tetragonal Ca₃Y₅ [P4/mmm] | r²SCAN | elastic constant C11 66.6 GPa | elastic constant C12 -4.4 GPa | elastic constant C13 21.6 GPa | elastic constant C33 46.0 GPa | elastic constant C44 25.6 GPa | elastic constant C66 12.9 GPa
C24H20N6O2 [P-1] | r²SCAN+rVV10 | elastic constant C24 -6.3 GPa | elastic constant C25 2.3 GPa | elastic constant C26 -7.6 GPa | elastic constant C34 -5.3 GPa | elastic constant C35 5.4 GPa | elastic constant C36 -5.9 GPa
hexagonal BaI₂ | r²SCAN+rVV10 | elastic constant C11 41.5 GPa | elastic constant C12 22.0 GPa | elastic constant C13 19.5 GPa | elastic constant C33 33.7 GPa | elastic constant C44 15.3 GPa
orthorhombic BiFO₆Ta₂ [Imma] | r²SCAN | elastic constant C44 107 GPa | elastic constant C55 82.1 GPa | elastic constant C66 73.4 GPa